{"compound": "GdNa₃I₂Br₄", "space_group": "C2, no. 5", "method": "r2SCAN+rVV10 shifted to the HSE06 gap", "direct absorption onset at α = 1 μm⁻¹ [eV]": 4.39, "computed absorption onset relative to the band gap [eV]": 0.12, "direct absorption onset at α = 10 μm⁻¹ [eV]": 5.92, "α at 589 nm (direct transitions only) [per μm]": 0.00, "photovoltaic efficiency limit of a 0.5 μm film from direct optical transitions [%]": 0.0}
{"compound": "BiYRb₂O₄", "space_group": "P2/m, no. 10", "method": "r2SCAN shifted to the HSE06 gap", "direct absorption onset at α = 1 μm⁻¹ [eV]": 3.45, "computed absorption onset relative to the band gap [eV]": 0.58, "direct absorption onset at α = 10 μm⁻¹ [eV]": 4.38, "α at 589 nm (direct transitions only) [per μm]": 0.00, "photovoltaic efficiency limit of a 0.5 μm film from direct optical transitions [%]": 1.1}
{"compound": "CaSbAsO₆", "space_group": "P-31c, no. 163", "method": "r2SCAN shifted to the HSE06 gap", "direct absorption onset at α = 1 μm⁻¹ [eV]": 5.46, "computed absorption onset relative to the band gap [eV]": 0.37, "direct absorption onset at α = 10 μm⁻¹ [eV]": 6.10, "α at 589 nm (direct transitions only) [per μm]": 0.00, "photovoltaic efficiency limit of a 0.5 μm film from direct optical transitions [%]": 0.0}
{"compound": "CuCa₂F₆", "space_group": "Cmce, no. 64", "method": "r2SCAN shifted to the HSE06 gap", "direct absorption onset at α = 1 μm⁻¹ [eV]": 7.60, "computed absorption onset relative to the band gap [eV]": 2.02, "direct absorption onset at α = 10 μm⁻¹ [eV]": 7.87, "α at 589 nm (direct transitions only) [per μm]": 0.00, "photovoltaic efficiency limit of a 0.5 μm film from direct optical transitions [%]": 0.0}
{"compound": "CaV2O6", "space_group": "C222", "method": "r2SCAN shifted to the HSE06 gap", "direct absorption onset at α = 1 μm⁻¹ [eV]": 4.20, "computed absorption onset relative to the band gap [eV]": 0.13, "direct absorption onset at α = 10 μm⁻¹ [eV]": 4.72, "α at 589 nm (direct transitions only) [per μm]": 0.00, "photovoltaic efficiency limit of a 0.5 μm film from direct optical transitions [%]": 0.0}
{"compound": "C₃₀H₂₄N₁₀O₂", "space_group": "P-1, no. 2", "method": "r2SCAN+rVV10 shifted to the HSE06 gap", "direct absorption onset at α = 1 μm⁻¹ [eV]": 3.23, "computed absorption onset relative to the band gap [eV]": 0.27, "direct absorption onset at α = 10 μm⁻¹ [eV]": 4.34, "α at 589 nm (direct transitions only) [per μm]": 0.00, "photovoltaic efficiency limit of a 0.5 μm film from direct optical transitions [%]": 1.9}
{"compound": "MgCeRbCl₆", "space_group": "P-31c, no. 163", "method": "r2SCAN+U shifted to the HSE06 gap", "direct absorption onset at α = 1 μm⁻¹ [eV]": 6.29, "computed absorption onset relative to the band gap [eV]": 1.44, "direct absorption onset at α = 10 μm⁻¹ [eV]": 7.90, "α at 589 nm (direct transitions only) [per μm]": 0.00, "photovoltaic efficiency limit of a 0.5 μm film from direct optical transitions [%]": 0.0}
{"compound": "NH₁₁F₈", "space_group": "P2₁/c, no. 14", "method": "r2SCAN+rVV10 shifted to the HSE06 gap", "direct absorption onset at α = 1 μm⁻¹ [eV]": 10.10, "computed absorption onset relative to the band gap [eV]": 0.12, "direct absorption onset at α = 10 μm⁻¹ [eV]": 10.93, "α at 589 nm (direct transitions only) [per μm]": 0.00, "photovoltaic efficiency limit of a 0.5 μm film from direct optical transitions [%]": 0.0}
{"compound": "TbPS₄", "space_group": "I4₁/acd, no. 142", "method": "r2SCAN shifted to the HSE06 gap", "remark": "4f levels left out", "direct absorption onset at α = 1 μm⁻¹ [eV]": 3.27, "computed absorption onset relative to the band gap [eV]": 0.05, "direct absorption onset at α = 10 μm⁻¹ [eV]": 4.12, "α at 589 nm (direct transitions only) [per μm]": 0.00, "photovoltaic efficiency limit of a 0.5 μm film from direct optical transitions [%]": 2.2}
{"compound": "TiPbAg₂F₈", "space_group": "P2/m, no. 10", "method": "r2SCAN shifted to the HSE06 gap", "direct absorption onset at α = 1 μm⁻¹ [eV]": 3.66, "computed absorption onset relative to the band gap [eV]": 0.14, "direct absorption onset at α = 10 μm⁻¹ [eV]": 3.88, "α at 589 nm (direct transitions only) [per μm]": 0.00, "photovoltaic efficiency limit of a 0.5 μm film from direct optical transitions [%]": 0.6}
{"compound": "C₃₄H₂₂N₆O₁₄Zn₄", "space_group": "P-1, no. 2", "method": "r2SCAN+rVV10 shifted to the HSE06 gap", "direct absorption onset at α = 1 μm⁻¹ [eV]": 4.34, "computed absorption onset relative to the band gap [eV]": 0.17, "direct absorption onset at α = 10 μm⁻¹ [eV]": 4.76, "α at 589 nm (direct transitions only) [per μm]": 0.00, "photovoltaic efficiency limit of a 0.5 μm film from direct optical transitions [%]": 0.0}
{"compound": "NH₄Y(C₂O₄)(SO₄)·H₂O", "space_group": "P2₁/c, no. 14", "method": "r2SCAN+rVV10 shifted to the HSE06 gap", "direct absorption onset at α = 1 μm⁻¹ [eV]": 5.38, "computed absorption onset relative to the band gap [eV]": 0.16, "direct absorption onset at α = 10 μm⁻¹ [eV]": 6.51, "α at 589 nm (direct transitions only) [per μm]": 0.00, "photovoltaic efficiency limit of a 0.5 μm film from direct optical transitions [%]": 0.0}
{"compound": "HfNF", "space_group": "P2₁/c, no. 14", "method": "r2SCAN shifted to the HSE06 gap", "direct absorption onset at α = 1 μm⁻¹ [eV]": 4.15, "computed absorption onset relative to the band gap [eV]": 0.48, "direct absorption onset at α = 10 μm⁻¹ [eV]": 4.30, "α at 589 nm (direct transitions only) [per μm]": 0.00, "photovoltaic efficiency limit of a 0.5 μm film from direct optical transitions [%]": 0.0}
{"compound": "AuHF₆", "space_group": "C2, no. 5", "method": "r2SCAN+rVV10 shifted to the HSE06 gap", "direct absorption onset at α = 1 μm⁻¹ [eV]": 3.73, "computed absorption onset relative to the band gap [eV]": 0.18, "direct absorption onset at α = 10 μm⁻¹ [eV]": 3.89, "α at 589 nm (direct transitions only) [per μm]": 0.00, "photovoltaic efficiency limit of a 0.5 μm film from direct optical transitions [%]": 0.5}
{"compound": "MoWZrO₈", "space_group": "P3m1, no. 156", "method": "r2SCAN+rVV10 shifted to the HSE06 gap", "direct absorption onset at α = 1 μm⁻¹ [eV]": 4.87, "computed absorption onset relative to the band gap [eV]": 0.11, "direct absorption onset at α = 10 μm⁻¹ [eV]": 5.21, "α at 589 nm (direct transitions only) [per μm]": 0.00, "photovoltaic efficiency limit of a 0.5 μm film from direct optical transitions [%]": 0.0}
{"compound": "C₁₃H₁₇BrCl₂N₂OPtS", "space_group": "P-1, no. 2", "method": "r2SCAN+rVV10 shifted to the HSE06 gap", "direct absorption onset at α = 1 μm⁻¹ [eV]": 4.90, "computed absorption onset relative to the band gap [eV]": 0.16, "direct absorption onset at α = 10 μm⁻¹ [eV]": 5.29, "α at 589 nm (direct transitions only) [per μm]": 0.00, "photovoltaic efficiency limit of a 0.5 μm film from direct optical transitions [%]": 0.0}